DFT results

## intermetallic Ni3Pt [Pnma, No. 62]
DFT (r2SCAN) results
D(E_F): 0.73 per eV per atom

## C6H15NO4 [C2, No. 5]
r2SCAN+rVV10 results
shortest H–O bond length: 0.99 Å
shortest H–N bond length: 1.02 Å
shortest C–H bond length: 1.09 Å
shortest C–O bond length: 1.26 Å

## intermetallic Ca4PtAg [P4/mmm, No. 123]
DFT (r2SCAN) results
average Bader charge of Ca: 1.25 e
average Bader charge of Pt: -2.74 e
average Bader charge of Ag: -2.26 e

## Sr2ZnGe2O7 [P-42_1m, No. 113]
DFT (r2SCAN) results
magnitude of e²qQ/h at the Zn site: 6.20 MHz
max. NQR freq. (Zn): 1.86 MHz
V_zz at the Ge nucleus: 9.28 ×10²¹ V/m²
asymmetry parameter of the electric field gradient at Ge: 0.81
magnitude of e²qQ/h at the Ge site: 44.0 MHz
max. NQR freq. (Ge): 6.93 MHz

## intermetallic Nb14WPt [Cmmm, No. 65]
DFT (r2SCAN) results
reflectivity at 450 nm: 57 %
reflectivity at 550 nm: 61 %
reflectivity at 633 nm: 64 %
reflectivity at 650 nm: 65 %

## SrTaO2N [C2221]
DFT (r2SCAN) results
electron effective mass m*: 0.55 m_e

## CuPt2RhO6 (copper platinum rhodium oxide) [Cmmm, No. 65]
r2SCAN+U results
net magnetization: 0.17 T
degree of spin polarisation at the Fermi energy: -87 %

## Co2Ni4Ga2C [P4/mmm]
DFT (r2SCAN) results
E_f: -0.1 eV atom⁻¹

## FeV2O6 (iron vanadium oxide) [P-1, No. 2]
r2SCAN+U results
V/N: 11 Å³/atom

## intermetallic Ca3RhSn [Fmmm, No. 69]
DFT (r2SCAN) results
Ca-3d N(E_F) per eV per Ca atom: 0.21
Rh-4d N(E_F) per eV per Rh atom: 0.17
Sn-5s N(E_F) per eV per Sn atom: 0.014
Sn-5p N(E_F) per eV per Sn atom: 0.36

## PIO4 [C2/c, No. 15]
DFT (r2SCAN) results
E_f: -1.4 eV atom⁻¹

## RbMnAuS2 (rubidium manganese gold sulfide) [Cmme, No. 67]
r2SCAN+rVV10 results
theoretical band gap E_g: 1.8 eV

## Na3AcBi2Te6 (sodium actinium bismuth telluride) [C2/m, No. 12]
r2SCAN+rVV10 results
distance to the convex hull: 8 meV/atom
cohesive energy (E_coh): 3.25 eV atom⁻¹
ρ: 6.08 g/cm3
formation energy with SOC: -0.925 eV atom⁻¹

## potassium hexafluoroplatinate(IV) [P-3m1, No. 164]
DFT (r2SCAN) results
m_e* in the ab plane: 2.8 m_e

## LaZr3N4 (lanthanum zirconium nitride) [P6_3/mmc, No. 194]
DFT (r2SCAN) results
real part of the dielectric function at 633 nm: -7.7
Im(ε) at 633 nm: 2.5

## La2MgSnO6 (lanthanum magnesium tin oxide) [R-3, No. 148]
DFT (r2SCAN) results
tin 5p occupation number per atom: 0.8
VBM-referenced center of mass of the occupied Sn 5p partial DOS: -3.40 eV
oxygen 2p occupation number per atom: 5.0
VBM-referenced center of mass of the occupied O 2p partial DOS: -1.61 eV

## Rb2TcCl2F4 [C2/m]
DFT (r2SCAN) results
V_zz at the Rb nucleus: -3.08 ×10²¹ V/m²
asymmetry parameter of the electric field gradient at Rb: 0.44
magnitude of e²qQ/h at the Rb site: 9.93 MHz
max. NQR freq. (Rb): 5.12 MHz
V_zz at the Tc nucleus: 9.95 ×10²¹ V/m²
asymmetry parameter of the electric field gradient at Tc: 0.24

## intermetallic La2NiAu3Sn4 [P-4m2, No. 115]
DFT (r2SCAN) results
shortest Au–Sn bond length: 2.66 Å
shortest Ni–Sn bond length: 2.66 Å
shortest La–Ni bond length: 3.45 Å

## Ti2Co2RhIrSi2 [P-4m2]
DFT (r2SCAN) results
absolute value of the spin moment μ_S at the Co site (SOC included): 1.63 Bohr magnetons
absolute value of the spin moment μ_S at the Rh site (SOC included): 0.30 Bohr magnetons
absolute value of the spin moment μ_S at the Ir site (SOC included): 0.23 Bohr magnetons
total spin magnetic moment with spin-orbit coupling: 3.99 μB per formula unit

## Rb2Tl2Te2S [C2/m, No. 12]
r2SCAN+rVV10 results
real part of the dielectric function at 633 nm: 4.6
Im(ε) at 633 nm: 3.5

## ScCo6Ge6 (scandium cobalt germanide) [P-62m, No. 189]
DFT (r2SCAN) results
shortest Co–Ge bond length: 2.41 Å
shortest Ge–Ge bond length: 2.45 Å
shortest Sc–Ge bond length: 2.62 Å

## Ca3Zn8Al3 [Immm]
DFT (r2SCAN) results
ω_p: 4.35 eV
√⟨v_F²⟩: 5.98 ×10⁵ m/s
resistivity–mean free path product (ρλ): 16.9 ×10⁻¹⁶ Ω m²
minimum plasma frequency: 3.56 eV
maximum plasma energy ħω_p: 5.46 eV
ρλ product along the best axis: 11.4 ×10⁻¹⁶ Ω m²

## Sc3In3UTe8 [R-3m]
r2SCAN+rVV10 results
Te-5p N(E_F) per eV per Te atom: 0.082

## intermetallic Mg3Au2 [I4/mmm, No. 139]
DFT (r2SCAN) results
reflectivity at 450 nm: 83 %
reflectivity at 550 nm: 80 %
reflectivity at 633 nm: 80 %
reflectivity at 650 nm: 80 %

## Na2CeTiCl8 [P2/m]
r2SCAN+U+rVV10 results
shortest Ti–Cl bond length: 2.37 Å
shortest Ce–Cl bond length: 2.69 Å
shortest Na–Cl bond length: 2.71 Å

## Cs2LiCmAt6 [Fm-3m, No. 225]
hybrid DFT (HSE06) results
theoretical min. direct gap: 3.50 eV
theoretical band gap in the presence of spin-orbit coupling: 2.83 eV

## intermetallic V5Cr4Fe [P4/mmm, No. 123]
DFT (r2SCAN) results
average imaginary part of the interband relative permittivity (800–2500 nm): 27

## C6H6N2O [P2_1/c, No. 14]
r2SCAN+rVV10 results
m*_h,b: 5.6 m_e
effective mass of holes at 3° to the c-axis: 6.3 m_e
effective hole mass along a direction tilted 3° from the normal to the b–c plane: 46 m_e

## half-Heusler ThRhSb
r2SCAN+rVV10 shifted to the HSE06 gap results
optical absorption coefficient for vertical transitions at a wavelength of 589 nm: 61 per μm
ideal solar cell efficiency for a 0.5 μm thick absorber with direct absorption only: 19.1 %

## Gd4Hf3O12 (gadolinium hafnium oxide) [P-1, No. 2]
DFT (r2SCAN) results
m*_DOS (electrons): 1.7 m_e
effective density of states for electrons at T = 300 K: 5.4e+19 cm⁻³
energy distance to the next-lowest conduction band with the same spin orientation: 0.12 eV
effective mass of holes: 14 m_e
m*_DOS,h: 9.4 m_e
hole effective density of states (Nv) at 300 K: 7.3e+20 cm⁻³

## iodine monobromide [Cmcm, No. 63]
r2SCAN+rVV10 shifted to the HSE06 gap results
n(0): 2.54
high-frequency relative permittivity: 6.44
n(589 nm): 2.91
long-wavelength Δn: 1.306
birefringence at 589 nm: 1.776
direct optical absorption onset E_onset at 1 μm⁻¹: 2.50 eV

## SiSb2 [Pbam, No. 55]
hybrid DFT (HSE06) results
theoretical min. direct gap: 0.90 eV
theoretical band gap in the presence of spin-orbit coupling: 0.80 eV
theoretical min. direct gap (incl. SOC): 0.90 eV